First-principles data

compound & space group & functional & enthalpy of formation [eV/atom] \\
\hline
monoclinic Sc$_4$SnSbTe$_2$ & P2/m & r2SCAN+rVV10 & -1.16 \\
hexagonal Sc$_6$MgSb$_2$ & P-62m & r2SCAN & -0.51 \\
tetragonal ZnIn$_2$ & I4/mcm & r2SCAN & 0.03 \\
(H3O)Cl·H2O & P21/c & r2SCAN+rVV10 & -1.01 \\
triclinic AgPdCl$_2$F$_4$ & P-1 & r2SCAN & -1.09 \\
Sc7Pt2Te2 & Imm2 & r2SCAN & -1.07 \\
orthorhombic CeAmPo$_6$ & Amm2 & r2SCAN+rVV10 & -0.85 \\
monoclinic Na$_3$ScSb$_2$Te$_6$ & C2/m & r2SCAN+rVV10 & -0.82 \\